Zr2RhZn (P4/mmm) / r2SCAN / closest Zr–Rh contact distance: 2.86 Å / closest Zr–Zn contact distance: 2.86 Å
Y3Re2O10 (C2/m) / r2SCAN / closest Re–O contact distance: 1.86 Å / closest Y–O contact distance: 2.25 Å
RuPd8 (I4/mmm) / r2SCAN / first-neighbor distance r(Pd–Pd): 2.73 Å / closest Ru–Pd contact distance: 2.74 Å
KCoAu3(CN)6 (P312) / r2SCAN / closest C–N contact distance: 1.16 Å / closest Au–C contact distance: 1.98 Å / closest Co–N contact distance: 2.10 Å / closest K–N contact distance: 2.91 Å
HfTi2Pd4As4 (Pm) / r2SCAN / closest Pd–As contact distance: 2.44 Å / closest Ti–As contact distance: 2.53 Å / closest Hf–As contact distance: 2.70 Å
K2ZrTeSe2 (Cmcm) / r2SCAN+rVV10 / closest Zr–Se contact distance: 2.65 Å / closest Zr–Te contact distance: 2.69 Å / closest K–Se contact distance: 3.31 Å
Mn2MoAl (P4/mmm) / r2SCAN / closest Mn–Mo contact distance: 2.65 Å / closest Mn–Al contact distance: 2.69 Å
K2IrOs3O12 (C2) / r2SCAN / closest Os–O contact distance: 1.86 Å / closest Ir–O contact distance: 1.94 Å / closest K–O contact distance: 2.82 Å
C20H18CdN8O10 (P-1) / r2SCAN+rVV10 / closest O–H contact distance: 0.97 Å / closest N–H contact distance: 1.03 Å / closest C–H contact distance: 1.09 Å / closest C–N contact distance: 1.16 Å / closest C–O contact distance: 1.21 Å / first-neighbor distance r(C–C): 1.39 Å
Pa5Zr (C2/m) / r2SCAN / first-neighbor distance r(Pa–Pa): 3.12 Å / first-neighbor distance r(Zr–Zr): 3.18 Å
Hf3Zr3FeTe2 (P-62m) / r2SCAN / closest Hf–Fe contact distance: 2.58 Å / closest Zr–Te contact distance: 2.97 Å
Sr4GeSi3 (Pmm2) / r2SCAN / first-neighbor distance r(Si–Si): 2.50 Å / closest Ge–Si contact distance: 2.55 Å / closest Sr–Ge contact distance: 3.26 Å / closest Sr–Si contact distance: 3.27 Å
Tl3CuO2 (Pnnm) / r2SCAN+rVV10 / closest Cu–O contact distance: 1.79 Å / closest Tl–O contact distance: 2.36 Å
Y2ZrO5 (Pnma) / r2SCAN / closest Zr–O contact distance: 2.09 Å / closest Y–O contact distance: 2.31 Å
Cu7Ge (Fm-3m) / r2SCAN / first-neighbor distance r(Cu–Cu): 2.56 Å / closest Cu–Ge contact distance: 2.56 Å
C5H5N5O5 (C2/c) / r2SCAN+rVV10 / closest H–N contact distance: 1.01 Å / closest C–H contact distance: 1.08 Å / closest O–N contact distance: 1.23 Å / closest C–N contact distance: 1.32 Å / first-neighbor distance r(C–C): 1.38 Å